r2SCAN run on Ti4InC2S (space group P-6m2) finished: electron-phonon resistivity at 300 K = 17.6 uOhm cm
PBEsol run on Sc2HfZnN (space group P4/mmm) finished: electron-phonon resistivity at 300 K = 24.2 uOhm cm
r2SCAN run on Mo3Rh2Pt (space group P4/mmm), on the lattice of V3Rh2Pt finished: electron-phonon resistivity at 300 K = 9.7 uOhm cm
r2SCAN run on ordered In0.5Al0.5Ag3 (space group P-6m2) finished: electron-phonon resistivity at 300 K = 6.9 uOhm cm